Computed values

Co5Ir in C2/m by r²SCAN with spin–orbit coupling -> orbital contribution to the Ir magnetic moment with spins oriented along [1 0 0.07] 0.147 μ_B, orbital contribution to the Ir magnetic moment with spins oriented along [0.18 0 1] 0.149 μ_B
InxAl1−xAs (x = 0.75)/In0.5Al0.5As0.125P0.875 interface, coherently strained to (001)-oriented InP by HSE06 with spin–orbit coupling -> CBO (In0.5Al0.5As0.125P0.875 relative to In0.75Al0.25As) 0.586 eV
Ti11Rh9Pt4 in Cmmm by r²SCAN -> V_zz(Pt) 12.2 ×10²¹ V/m², quadrupole asymmetry parameter for platinum 0.04
BaIr3Zn2 in P6/mmm by r²SCAN -> magnitude of e²qQ/h at the Ir site 474 MHz, highest NQR transition frequency for Ir 239 MHz
CaSc2VO6 in P1 by r²SCAN+U -> root-mean-square displacement of Ca along one axis at 298 K 0.083 Å, root-mean-square displacement of Sc along one axis at 298 K 0.068 Å, root-mean-square displacement of V along one axis at 298 K 0.064 Å, root-mean-square displacement of O along one axis at 298 K 0.079 Å
Pd3S(001)/Gd2Sn2O7(110) interface by r²SCAN+rVV10 -> interface dipole potential step ΔV 0.92 eV
SrO3 in Aea2, at T = 300 K by r²SCAN -> % of heat-carrying phonon scattering from 4ph processes 22, wave-like tunneling share of κ_L in percent 7
BaCa2RhO5 in Immm by r²SCAN with spin–orbit coupling -> magnetocrystalline anisotropy K 0.062 MJ/m³, MAE 0.048 meV per magnetic atom
interface between VSi2 and AlGaAs2(001) by r²SCAN with HSE06 band edges (remark: this method failed a lab check: a barrier's change between two contacts on one III–V crystal; this method failed a lab check: a barrier's change between two nitrides or other such compounds on Si or Ge) -> barrier height Φ_Bn 0.89 eV, barrier height Φ_Bp 0.85 eV
Sc3HfIr2 in Pmc21 by r²SCAN -> quadrupole asymmetry parameter for hafnium 0.50
CuAuIn2S4 in Fmm2, sulfur self-interstitial by HSE06 -> charge-state transition level (+1/0) referenced to the VBM 0.49 eV, charge-state transition level (+1/0) under the CBM 1.27 eV
Fd-3m Ge(110) on F-43m AlP(110) by r²SCAN+rVV10 with dielectric-dependent hybrid r²SCAN band edges (remark: this method missed its lab check) -> CBO (Ge relative to AlP) 0.02 eV
M-YTaO4, tantalum antisite on the yttrium site by r²SCAN with HSE06 band edges -> charge-state transition level (0/-1) under the CBM 0.48 eV
Rh2O3(II)-type Ga2O3, substitutional chromium impurity at the gallium site, at the chemical potential limit most favorable to the defect by r²SCAN with HSE06 band edges -> ΔH_f (E_F = E_VBM + E_g/2) 0.17 eV
Hf2Ti3Bi in Fmmm by r²SCAN -> Weiss constant θ 69 K
Cs3Cr2Br7 in I4/mmm by r²SCAN -> spin-wave stiffness coefficient 141 meV Å², A_exch 1.1 pJ/m
Cs2GeSe4 in C2/m by r²SCAN with spin–orbit coupling -> relaxation-time-normalized electrical conductivity of the undoped crystal at 900 K 3.8e-05 ×10¹⁸ per Ω m s
Ca3AuGa3Sn2 in P-62m, 197Au Mössbauer spectrum by r²SCAN -> Mössbauer quadrupole splitting of gold -0.52 mm/s, V_zz(Au) -4.87 ×10²¹ V/m², quadrupole asymmetry parameter for gold 0.00
CdIn4P4S in R3m, positive charge carriers (holes) by r²SCAN with spin–orbit coupling (remark: The undoped crystal's own electrons and holes change the coefficient by 10 μV/K or more up to 10¹⁸ per cm³ at 900 K, and the second set's often at heavier doping and lower temperature too. Those values hang on the gap, and on giving electrons and holes the same relaxation time. r2SCAN usually makes a gap too narrow. HSE06 gives these bands a gap of 1.28 eV) -> peak relaxation-time-normalized power factor at 600 K 13 ×10¹⁰ W/(m K² s), peak relaxation-time-normalized power factor at 900 K 28 ×10¹⁰ W/(m K² s)
GeTeSe in P1 by r²SCAN+rVV10 shifted to the HSE06 gap -> threshold energy for direct absorption of 10 per micrometer 1.91 eV
C14H20N6O8S2Zn in P-1 by r²SCAN+rVV10 shifted to the HSE06 gap -> V_d 6.3
Y4C2Sb in Cmcm by r²SCAN -> intraband plasma frequency 0.75 eV, rms Fermi velocity ⟨v_F²⟩^(1/2) 2.72 ×10⁵ m/s, λ × ρ_0 306 ×10⁻¹⁶ Ω m², minimum plasma energy ħω_p 0.32 eV, Drude plasma energy (maximum over directions) 1.17 eV, resistivity–mean free path product along the best axis 144 ×10⁻¹⁶ Ω m²
HfRhIrSn in I-4m2 by r²SCAN -> V_zz(Ir) -9.38 ×10²¹ V/m², quadrupole asymmetry parameter for iridium 0.00, magnitude of e²qQ/h at the Ir site 185 MHz, highest NQR transition frequency for Ir 92.5 MHz
LiGdCl4 in I41/a by r²SCAN with spin–orbit coupling -> Gd orbital moment for magnetization along the c axis 0.016 μ_B, orbital moment per Gd atom (M ∥ a) 0.016 μ_B